{"formula": "RuPd2Pt", "sg": "No. 99", "xc": "r²SCAN", "states at Fermi level with spin-orbit coupling [per eV per atom]": 1.12}
{"formula": "Rb3CuAu2Cl9", "sg": "No. 164", "xc": "r2SCAN+rVV10", "states at Fermi level with spin-orbit coupling [per eV per atom]": 0.18}
{"formula": "La3AgAu3", "sg": "No. 44", "xc": "r²SCAN", "states at Fermi level with spin-orbit coupling [per eV per atom]": 0.68}
{"formula": "ordered TaTe1.5S0.5", "sg": "No. 187", "xc": "r2SCAN+rVV10", "states at Fermi level with spin-orbit coupling [per eV per atom]": 0.79}
{"formula": "ScHfCS", "sg": "No. 164", "xc": "r²SCAN", "states at Fermi level with spin-orbit coupling [per eV per atom]": 0.22, "cohesive energy with spin-orbit coupling [eV/atom]": 6.66}
{"formula": "Sc2Zr2SbAs", "sg": "No. 107", "xc": "r²SCAN", "states at Fermi level with spin-orbit coupling [per eV per atom]": 0.98}
{"formula": "Sc2Rh2Au", "sg": "No. 127", "xc": "r²SCAN", "states at Fermi level with spin-orbit coupling [per eV per atom]": 0.52}
{"formula": "Ba3RhAu2", "sg": "No. 62", "xc": "r²SCAN", "states at Fermi level with spin-orbit coupling [per eV per atom]": 0.53}
{"formula": "U2Mn3Si5", "sg": "No. 128", "xc": "r²SCAN", "states at Fermi level with spin-orbit coupling [per eV per atom]": 0.82}
{"formula": "AgRe2O2F6", "sg": "No. 12", "xc": "r²SCAN", "states at Fermi level with spin-orbit coupling [per eV per atom]": 0.26}
{"formula": "Hf2NbSn", "sg": "No. 123", "xc": "r²SCAN", "states at Fermi level with spin-orbit coupling [per eV per atom]": 0.64}
{"formula": "CrPd9Au2", "sg": "No. 123", "xc": "r²SCAN", "states at Fermi level with spin-orbit coupling [per eV per atom]": 1.29}
{"formula": "Pt9AuGa2", "sg": "No. 123", "xc": "r²SCAN", "states at Fermi level with spin-orbit coupling [per eV per atom]": 0.96}
{"formula": "La2Pt3", "sg": "No. 71", "xc": "r²SCAN", "states at Fermi level with spin-orbit coupling [per eV per atom]": 0.55, "cohesive energy with spin-orbit coupling [eV/atom]": 5.75}
{"formula": "Hf4ZrRh", "sg": "No. 123", "xc": "r²SCAN", "states at Fermi level with spin-orbit coupling [per eV per atom]": 0.92, "cohesive energy with spin-orbit coupling [eV/atom]": 6.11}
{"formula": "Ba2Sr2Pt", "sg": "No. 12", "xc": "r2SCAN+rVV10", "states at Fermi level with spin-orbit coupling [per eV per atom]": 0.59}